r²SCAN with spin–orbit coupling run on Ti2Zn3O7 (Cmc21), holes finished: Seebeck coefficient (1e+18 cm⁻³ doping, 300 K) = 696 uV/K, Seebeck coefficient (1e+19 cm⁻³ doping, 300 K) = 498 uV/K, Seebeck coefficient (1e+20 cm⁻³ doping, 300 K) = 306 uV/K, Seebeck coefficient (1e+21 cm⁻³ doping, 300 K) = 154 uV/K
r²SCAN with spin–orbit coupling run on Ba3BN3 (P4/mmm), holes (remark: The undoped crystal's own electrons and holes change the coefficient by 10 μV/K or more up to 10¹⁸ per cm³ at 600 K and up to 10¹⁹ at 900 K, and the second set's often at heavier doping and lower temperature too. Those values hang on the gap, and on giving electrons and holes the same relaxation time. r2SCAN usually makes a gap too narrow. HSE06 gives these bands a gap of 1.31 eV) finished: Seebeck coefficient (1e+18 cm⁻³ doping, 300 K) = 561 uV/K, Seebeck coefficient (1e+19 cm⁻³ doping, 300 K) = 366 uV/K, Seebeck coefficient (1e+20 cm⁻³ doping, 300 K) = 193 uV/K, Seebeck coefficient (1e+21 cm⁻³ doping, 300 K) = 88 uV/K